Calculated properties

HSE06 at r2SCAN's lattice run on β-Si3N4, C on the Si site complexed with C on the Si site (C_{Si}–C_{Si}), charge state -2, Cs symmetry (remark: further local modes may be missing) finished: mean C–N distance over 3 neighbors of the other C of the defect pair in a 84-site cell with one k-point = 1.470 Å, average distance between one of the two defect C atoms and 3 neighboring N atoms (84-site supercell, single k-point) = 1.471 Å
HSE06 at r2SCAN's lattice run on w-AlN, C on the Al site (C_{Al}), charge state -1, Cs symmetry finished: average distance between the defect C atom and 3 neighboring N atoms = 1.574 Å
r2SCAN run on h-BN, C on the B site (C_{B}), at the measured lattice, charge +1, D3h symmetry finished: average distance between the defect C atom and 3 neighboring N atoms = 1.371 Å, total spin moment m_spin = 0 μB